DFT results

PET-OMAD-S (machine-learned potential) predicts that Al3P2As (space group Pmn21) has a bulk modulus B_0 of 78 GPa.
MACE-MPA-0 (machine-learned potential) gives CaIrRh (space group Imma) a bulk modulus B_0 of 138 GPa.
DFT (PBEsol) gives rubidium sodium scandium telluride (RbNa2Sc3Te6) (space group Cm) a bulk modulus B_0 of 34 GPa.
DFT (PBEsol) gives calcium rhodium platinum oxide (CaRhPtO6) (space group P312) a bulk modulus B_0 of 105 GPa.
DFT (PBEsol) predicts that PdPtAgS3 (space group C2/m) has a bulk modulus B_0 of 74 GPa.
DFT (PBEsol) gives Sc5TiW2Zn4 (space group I4mm) a bulk modulus B_0 of 98 GPa.
DFT (PBEsol) predicts that Zn2AlGaP2O2 (space group Pc) has a bulk modulus B_0 of 98 GPa.
PET-MAD-S 1.6 (machine-learned potential) predicts that sodium indium sulfide (NaInS2) (space group R3m) has a bulk modulus B_0 of 51 GPa.
DFT (PBEsol) predicts that TiRuNiAl (space group F-43m) has a bulk modulus B_0 of 203 GPa.
HSEsol predicts that strontium yttrium iron oxide (Sr2YFeO6) (space group Fm-3m) (remark: not the ground state) has a bulk modulus B_0 of 165 GPa.
PET-OMat-S (machine-learned potential) gives scandium indium gallium nitride (Sc4InGaN6) (space group P2/m) a bulk modulus B_0 of 188 GPa.
PET-OMat-S (machine-learned potential) predicts that KMgBiBr6 (space group P312) has a bulk modulus B_0 of 12 GPa.
PET-OMAD-S (machine-learned potential) predicts that TiRhGe (space group P63/mmc) has a bulk modulus B_0 of 177 GPa.
PET-OMAD-S (machine-learned potential) gives hafnium tungsten silicide (HfWSi) (space group Pnma) a bulk modulus B_0 of 193 GPa.
DFT (PBEsol) gives ZrNbAl (space group P63/mmc) a bulk modulus B_0 of 138 GPa.
DFT (PBEsol) predicts that zirconium titanium nitride (Zr7TiN4) (space group Imm2) has a bulk modulus B_0 of 189 GPa.
PET-OMat-S (machine-learned potential) predicts that intermetallic Nb8Cu (space group I4/mmm) has a bulk modulus B_0 of 170 GPa.
DFT (PBEsol) predicts that zirconium niobium titanium nitride (Zr3Nb2TiN6) (space group P3m1) has a bulk modulus B_0 of 289 GPa.
rVV10 predicts that Ti2SnSSe5 (space group P3m1) has a bulk modulus B_0 of 36 GPa.
DFT (LDA) gives Ba2ScNaO4 (space group P4/mmm) a bulk modulus B_0 of 78 GPa.
PET-MAD-S 1.6 (machine-learned potential) predicts that La3YPSbBi2 (space group Pm) has a bulk modulus B_0 of 50 GPa.
PET-MAD-S 1.6 (machine-learned potential) predicts that rubidium silver telluride (RbAgTe) (space group P-6m2) has a bulk modulus B_0 of 27 GPa.
DFT (PBEsol) predicts that zirconium titanium bismuth antimonide (Zr3TiBi2Sb2) (space group P3m1) has a bulk modulus B_0 of 95 GPa.
PET-MAD-S 1.6 (machine-learned potential) predicts that Rb2AsCl5 (space group I4mm) has a bulk modulus B_0 of 14 GPa.
PET-OMat-S (machine-learned potential) predicts that Cd5HgS2Te4 (space group P3m1) has a bulk modulus B_0 of 38 GPa.
DFT (PBEsol) predicts that LaBr2I (space group Cmcm) has a bulk modulus B_0 of 16 GPa.
DFT (PBEsol) predicts that InGa6Sb7 (space group R3m) has a bulk modulus B_0 of 50 GPa.
DFT (PBEsol) gives Cu2GaBSe4 (space group I-4) a bulk modulus B_0 of 83 GPa.
PET-OMat-S+D3(BJ) (machine-learned potential) predicts that Sc2SSe2 (space group Immm) has a bulk modulus B_0 of 59 GPa.
DFT (PBEsol) gives Y2Si3 (space group Imm2) a bulk modulus B_0 of 84 GPa.
DFT (PBEsol) gives gold copper tin antimonide (Au2Cu2SnSb) (space group I4mm) a bulk modulus B_0 of 109 GPa.
DFT (r2SCAN) gives Ga4AsSb3 (space group P-4m2) a bulk modulus B_0 of 58 GPa.